DFT results

GaP3 (space group R-3m) by optPBE-vdW => formation energy -0.09 eV/atom
AlGaSe4Sr (space group Ama2) by MACE-MPA-0 (machine-learned potential) => formation energy -1.18 eV/atom
AlCaPt3Zn (space group P2/m) by vdW-DF => formation energy -0.94 eV/atom
Ba3CaClSbTe2 (space group Immm) by AM05 => formation energy -1.61 eV/atom
Bi3Hf4Ir4Sb (space group P-43m) by HSE06 hybrid DFT => formation energy -0.90 eV/atom
BaP (space group P-6m2) by HSE06 hybrid DFT (remark: doubtful: it includes the strain energy of another functional's geometry) => formation energy -1.09 eV/atom
Cd2Mg2SSe3 (space group Pmm2) by GGA-PBEsol => formation energy -0.89 eV/atom
NaLiPbGeS4 (space group I-4) by DFT-LDA => formation energy -0.86 eV/atom
MgO3Zn2 (space group P-4m2) by GGA-PBEsol => formation energy -1.85 eV/atom
Cs4KClI4 (space group Immm) by r2SCAN meta-GGA => formation energy -1.94 eV/atom
In2GaAsSb2 (space group Imm2) by r2SCAN+D3(BJ) (remark: doubtful: it includes the strain energy of another functional's geometry) => formation energy -0.23 eV/atom
N4TiW3 (space group P-6m2) by r2SCAN-L => formation energy -0.65 eV/atom